{"formula": "VPd5", "sg": "Cmmm", "case": "(010) surface, 11.4 Å film", "xc": "PBEsol+DMFT", "maximum dynamically screened moment of a d shell in the paramagnetic state [Bohr magnetons]": 1.067, "largest equal-time local magnetic moment of any d shell [Bohr magnetons]": 2.145, "quasiparticle mass renormalisation": 1.737}
{"formula": "monoclinic scandium digermanide", "sg": "C2/c, no. 15", "case": "neutral Vac_Ge (site 2 of 3), cell size N_atoms = 48", "xc": "r2SCAN+D3(BJ)-ATM", "DOS within ~0.4 eV of E_F [states/eV per atom]": 0.412}